Calculated properties

crystal; system; theory; remark; result
decomposition of chemisorbed or physisorbed SiIOCH(CH3)2 to surface-bound SiOCH(CH3)2 and I on Si/Ti-terminated Ti5Si3(0001); -; optB88-vdW//rev-vdW-DF2; "not checked against measurements; the program warned about an electronic state"; ΔE_r (each adsorbed species calculated separately) -0.76 eV
reaction Ni(acac)2* → Ni(CH3C(O)CHC(CH2)O)(acac)* + H* on Al-terminated NiAl(100); acac: acetylacetonate; r²SCAN+rVV10//rev-vdW-DF2; this method puts whole depositions too far uphill; ΔE_r (each adsorbed species calculated separately) -0.54 eV
otherwise Cl-covered Ge(001)-2×1; reaction CH3* + H* → CH4(g) (recombinative desorption) at the two atoms of one dimer (Ge-CH3 and Sn-H), 2.56 nm² cell; RPBE//r²SCAN+rVV10; "not checked against measurements; the surface rearranged as it relaxed"; "reaction energy with products at infinite separation -0.08 eV; ΔE_r to the adsorbed product state, prior to desorption 0.04 eV; desorption energy of the gaseous product -0.12 eV"
Si(100)-(2×1), with one H on each dimer atom; reaction Si-H* + InCl3 → Si-InCl2* + HCl (ligand exchange on a hydrogen-ended surface), 1.18 nm² cell; rev-vdW-DF2//r²SCAN+rVV10; "not checked against measurements; other bonds change too"; "overall reaction energy ΔE (isolated reactants → isolated products) -0.08 eV; reaction energy from isolated reactants to adsorbed products (before desorption) -0.45 eV; desorption energy of the gas-phase product 0.37 eV"
elementary step CHCHCCHCH* → CHCHCCHC* + H* on the Si-terminated (210) surface of HfSi (cell with b < c < a); -; r²SCAN+rVV10//rev-vdW-DF2; not checked against measurements; ΔE_r (each adsorbed species calculated separately) 0.18 eV
reaction Ni(iPr-dad)* → Ni(CH3CH(CH3)NCHCHNC(CH3)CH3)* + H* on Ni/Si-terminated NiSi(010) (axes b < a < c); iPr-dad: 1,4-diisopropyl-1,4-diazabutadiene; rev-vdW-DF2; "this method puts whole depositions too far uphill; the surface itself rearranges"; ΔE_r (each adsorbed species calculated separately) -0.28 eV
otherwise clean (110)-oriented AlSb surface; reaction C2H5* + H* → C2H6(g) (recombinative desorption) at two bonded surface atoms (Al-C2H5 and Sb-H), 1.61 nm² cell; HSE06-D3(BJ)//r²SCAN+rVV10; not checked against measurements; "reaction energy with products at infinite separation -0.03 eV; ΔE_r to the adsorbed product state, prior to desorption -0.38 eV; desorption energy of the gaseous product 0.35 eV"
the reaction CH3OH* → CH2OH* + H* on Ir(111) precovered with 9.7 O per nm²; 1.03 nm² cell; optB88-vdW//rev-vdW-DF2; "not checked against measurements; the layer rearranges into a higher form than its reference, and a lower one may exist; the search may have missed a lower arrangement of the layer"; ΔE_r (each adsorbed species calculated separately) 0.73 eV
SiH2Cl2(ads) → SiHCl2(ads) + H(ads) on NbSi2(10-12) (Si termination, Br precoverage 6.5 nm⁻²); 1.53 nm² cell; rev-vdW-DF2; "not checked against measurements; the surface itself rearranges; an adsorbed state may be short-lived"; ΔE_r (each adsorbed species calculated separately) 0.39 eV
decomposition of chemisorbed or physisorbed SiF4 to surface-bound SiF3 and F on Co/Si-terminated CoSi2(110); -; rev-vdW-DF2; not checked against measurements; ΔE_r (each adsorbed species calculated separately) -0.43 eV
bromine loss from adsorbed SiH3Br (SiH3Br* → SiH3* + Br*) on the Si/Ti-terminated C54-TiSi2(131) slab with bulk axes a < b < c; -; r²SCAN+rVV10//rev-vdW-DF2; not checked against measurements; ΔE_r (each adsorbed species calculated separately) -1.26 eV
pristine InP(110); "etch step *In + *PH2 + HF(g) → *In-F + PH3(g) (HF turning PH2 into PH3; once the site has reacted with 2 HF), 1.47 nm² cell"; rev-vdW-DF2//r²SCAN+rVV10; "not checked against measurements; other bonds change too"; reaction energy from separated reactants to separated products at the most favorable site found -0.03 eV
amorphous InGaZnO4; reaction Ga-O + NH3 → Ga-NH2 + H-O of one molecule with one Ga-O bond, at one 1.84 Å bond picked as typical, with the attacked Ga bonded to 4 O, and the leaving O to 2 Ga and 1 Zn at angles of 111° and 113° to the bond; PBE0-D3(BJ) on r²SCAN+rVV10 geometries; "the same calculation in r2SCAN+rVV10 missed its lab check on reaction energies; a learned potential made the glass; other bonds change too; the search is unsure in glasses with a metal; the attacked bond doesn't fully break"; reaction energy relative to the gas-phase molecule and the pristine glass (negative = exothermic) 1.85 eV
the reaction Hf(CH3O)(MeCp)2(CH3)(NH)* → Hf(CH3O)(MeCp)2(NH)* + CH3* on Hf/N-terminated HfN(100); -; rev-vdW-DF2; this method puts whole depositions too far uphill; ΔE_r (each adsorbed species calculated separately) -0.98 eV
Zn2SiO4 in non-crystalline form; reaction Si-O + HCl → Si-Cl + H-O of one molecule with one Si-O bond, at one 1.63 Å bond picked as typical, with the attacked Si bonded to 4 O, and the leaving O to 1 Si and 2 Zn at angles of 122° and 129° to the bond; rev-vdW-DF2 on r²SCAN+rVV10 geometries; "the same calculation in r2SCAN+rVV10 missed its lab check on reaction energies; a learned potential made the glass; other bonds change too; the search is unsure in glasses with a metal; the molecule falls apart with no barrier"; reaction energy relative to the gas-phase molecule and the pristine glass (negative = exothermic) 1.60 eV
reaction MoCp2Cl2* → MoCp2Cl* + Cl* on Mo(110); -; RPBE//rev-vdW-DF2; "this method puts whole depositions too far uphill; an adsorbate's ring lies on the surface, and has nearly left its metal"; ΔE_r (each adsorbed species calculated separately) -2.55 eV
SiH2I2(ads) → SiH2I(ads) + I(ads) on Mo3Si(110) (Si termination, Cl precoverage 8.9 nm⁻²); 1.35 nm² cell; RPBE//rev-vdW-DF2; "not checked against measurements; it may split as it lands; the layer rearranges into a higher form than its reference, and a lower one may exist"; ΔE_r (each adsorbed species calculated separately) 3.09 eV
CH3CHCH2* ⟶ CH2CHCH2* + H* on a 5.1 nm⁻² Cl-precovered, Si-terminated IrSi(011) surface (b < a < c); 1.57 nm² cell; r²SCAN+rVV10//rev-vdW-DF2; not checked against measurements; ΔE_r (each adsorbed species calculated separately) -0.28 eV
otherwise H-covered diamond(110); "reaction SiH3* → SiH2* + H* (decomposition of an adsorbed fragment; the group's H moves to a surface C atom that is bonded to its site) at two bonded surface atoms (C-SiH3 and bare C), 1.07 nm² cell"; r²SCAN+rVV10; "not checked against measurements; the reference surface relaxed to a lower form"; ΔE_r -0.09 eV
GaF3(01-12) with one added GaF3 unit; ligand transfer F* + SiCl4 → Cl* + SiFCl3, which hands Cl to the added Ga atom (originally bonded to 6 F), 2.01 nm² cell; r²SCAN+rVV10; "not checked against measurements; the product has a lower form"; overall reaction energy, separated reactants to separated products -0.53 eV
amorphous Hf2Si2O5N2; reaction Si-O + H2 → Si-H + H-O of one molecule with one Si-O bond, lowest found in a search over such bonds; PBE0-D3(BJ) on r²SCAN+rVV10 geometries; "the same calculation in r2SCAN+rVV10 missed its lab check on reaction energies; a learned potential made the glass; the search is unsure in glasses with a metal"; reaction energy relative to the gas-phase molecule and the pristine glass (negative = exothermic) 0.06 eV
GaN (0001) face covered with adsorbed hydrogen; "reaction GeH4(g) + H* → GeH3* + H2(g) (exchange with a surface group; the molecule's H atom bonds to the surface group's H atom, and the rest of the molecule stays on the surface) at a surface Ga atom, H on three top atoms in four, 1.05 nm² cell"; ωB97M-V//r²SCAN+rVV10; not checked against measurements; "reaction energy from separated reactants to adsorbed products, before desorption -0.41 eV; desorption energy of the gaseous product 0.02 eV"
otherwise clean GaAs(001)-β2(2×4); reaction C2H5* + H* → C2H6(g) (recombinative desorption) at a threefold atom at the trench's edge and the dimer atom that it bears (Ga-C2H5 and As-H), 2.55 nm² cell; HSE06-D3(BJ)//r²SCAN+rVV10; "not checked against measurements; the surface rearranged as it relaxed"; "reaction energy with products at infinite separation 0.18 eV; ΔE_r to the adsorbed product state, prior to desorption -0.21 eV; desorption energy of the gaseous product 0.38 eV"
hydrogenated amorphous silicon carbide (a-SiC:H, 42 at.% H, Si40C44H60 cell); reaction Si-CH3 + CH3OH → Si-OCH3 + CH4 of one molecule with one Si-CH3 bond, lowest found in a search over such bonds; rev-vdW-DF2 on r²SCAN+rVV10 geometries; "the same calculation in r2SCAN+rVV10 missed its lab check on reaction energies; the glass is a bond-switching model"; reaction energy E_rxn (w.r.t. the isolated molecule and bare glass, by-product outgassed, negative if downhill) -1.39 eV
H-covered GaP(001), 2×2 reconstructed; "reaction Mg(C5H5)2(g) + H* → MgC5H5* + C5H6(g) (exchange with a surface group; the molecule's C atom bonds to the surface group's H atom, and the rest of the molecule stays on the surface) at a surface P atom, one H on each dimer, 1.18 nm² cell"; ωB97M-V//r²SCAN+rVV10; not checked against measurements; "reaction energy from separated reactants to adsorbed products, before desorption -0.16 eV; desorption energy of the gaseous product 0.30 eV"
CH3CHCH2NCH3* → CH3CHCHNCH3* + H* step on a θ-CuAl2(101) slab with mixed Al/Cu termination; -; r²SCAN+rVV10//rev-vdW-DF2; "not checked against measurements; the surface itself rearranges"; ΔE_r (each adsorbed species calculated separately) 0.08 eV
bare p(2×2)-reconstructed Si0.5Ge0.5(100) with buckled dimers; "etch step (*Ge)(*Si)(*SiI)GeI → (*Ge)(*Si)GeI2 + *Si (I moving from its neighbour; once the site has reacted with 1 I2), 1.22 nm² cell"; r²SCAN+rVV10; "not checked against measurements; one random arrangement of the alloy; other bonds change too; the product isn't quite the equation's"; reaction energy 0.34 eV
β-Si3N4(0001) with 6.0 NH2 and 6.0 NH per nm²; etch step (*N)2(*NH)Si(CF3) + HF(g) + H2O(g) → (*N)2SiF(CF3) + *NH2 + H2O(g) (HF breaking the Si-N back bond (to *NH), with H2O as the proton's relay), 1.50 nm² cell; HSE06-D3(BJ)//r²SCAN+rVV10 with a ωB97M-V cluster correction; "not checked against measurements; the path runs on past a lower adduct"; "overall reaction energy (isolated reactants to isolated products) 1.31 eV; reaction energy from separated reactants to adsorbed products 0.94 eV; desorption energy of the gas-phase product 0.37 eV"
reaction AlCpCl2* → AlCpCl* + Cl* on Al-terminated D023-ZrAl3(110); -; rev-vdW-DF2; this method puts whole depositions too far uphill; ΔE_r (each adsorbed species calculated separately) -0.01 eV
pristine AlN(10-10); "etch step *AlBr + HBr(g) → *AlBr-Br + H (on 1 N), where Br is shared with Al (HBr splitting its H-Br bond; once the site has reacted with 1 HBr), 0.93 nm² cell"; HSE06-D3(BJ)//r²SCAN+rVV10; "not checked against measurements; other bonds change too; the product isn't quite the equation's"; reaction energy ΔE_r (product relative to isolated reactants) -3.20 eV
HCHO* dissociation to CH2* + O* at the (100) surface of rhodium; -; optB88-vdW//rev-vdW-DF2; not checked against measurements; ΔE_r (each adsorbed species calculated separately) 0.05 eV
Ge(100)-(2×1), with one F on each dimer atom; "etch step (*Ge)GeF3 + HCl(g) → *GeH + GeClF3(g) (HCl breaking the last Ge-Ge back bond; once the site has reacted with 2 F2), 1.28 nm² cell"; RPBE//r²SCAN+rVV10; "not checked against measurements; may include the relief of strain in an etched pit; other bonds change too"; "overall reaction energy (isolated reactants to isolated products) 0.19 eV; reaction energy from separated reactants to adsorbed products 0.47 eV"